When In₃MgTm₅(101̄2) [P6₃/mcm, #193] is calculated with r2SCAN, the vacuum work function is 3.60 eV.
When the (113) surface of La3Ru8B6 [Fmmm] is calculated with PBEsol, the vacuum work function is 3.44 eV.
When Os₃W(0001) [P6₃/mmc, #194] is calculated with r²SCAN+rVV10, the vacuum work function is 5.10 eV.
We ran r2SCAN on the (131) surface of DyCoSi2 [Cmcm] (no spin) and found that its vacuum work function is 4.08 eV.
When Ga₂MgTb₂(310) [P4/mbm, #127] is calculated with r2SCAN, the vacuum work function is 3.65 eV.
We ran r2SCAN on the (100) surface of WReB [Fmmm] and found that its vacuum work function is 5.11 eV.
We ran r2SCAN on Be₄Mo(101) [I4/mmm, #139] and found that its vacuum work function is 4.48 eV.
When the (11-20) surface of EuZn5 [P6/mmm] is calculated with r²SCAN+rVV10, the vacuum work function is 3.74 eV.
We ran r2SCAN on W₄Nb(401̄) [C2/m, #12] and found that its vacuum work function is 4.70 eV.
We ran r²SCAN+rVV10 on the (11-22) surface of Zr5In3Si [P63/mcm] and found that its vacuum work function is 4.01 eV.
We ran PBEsol on the (101) surface of Pt3Si [Pnma] and found that its vacuum work function is 5.51 eV.
When InIrMg(101) [Pmmm, #47] is calculated with r2SCAN, the vacuum work function is 4.24 eV.